DFT results

With r2SCAN meta-GGA, we obtain for MgFe2Ir4Al (I41/amd) a formation energy from the elements of -0.49 eV atom⁻¹. Calculations on IrO(AsO4) (Pnma) with r²SCAN+rVV10 yield a formation energy from the elements of -0.97 eV atom⁻¹. With r²SCAN+U, we obtain for Ti7Tc3O20 (I41md) a formation energy from the elements of -2.83 eV atom⁻¹. Calculations on CsTiTe2 (R-3m) with r2SCAN meta-GGA yield a formation energy from the elements of -1.01 eV atom⁻¹. Calculations on BeB2O4 (P-1) with r2SCAN meta-GGA yield a formation energy from the elements of -2.68 eV atom⁻¹. With r2SCAN meta-GGA, we obtain for ScTaMn4 (R3m) a formation energy from the elements of -0.04 eV atom⁻¹. Calculations on CuHfSnO5 (P21) with r²SCAN+rVV10 yield a formation energy from the elements of -2.31 eV atom⁻¹. Calculations on chromium monogermanide (CrGe) (P213) with r2SCAN meta-GGA yield a formation energy from the elements of 0.06 eV atom⁻¹. Calculations on BaYNiO4 (P21/m) with r²SCAN+U yield a formation energy from the elements of -2.64 eV atom⁻¹. Calculations on Bi2ZrSnS6 (Pmn21) (spin-unpolarized) with r²SCAN+rVV10 yield a formation energy from the elements of -0.85 eV atom⁻¹. Calculations on LaFe4Si2 (P42/mnm) with r2SCAN meta-GGA yield a formation energy from the elements of -0.26 eV atom⁻¹. Calculations on Pd2SeS (P42/mcm) (spin-unpolarized) with r²SCAN+rVV10 yield a formation energy from the elements of -0.38 eV atom⁻¹.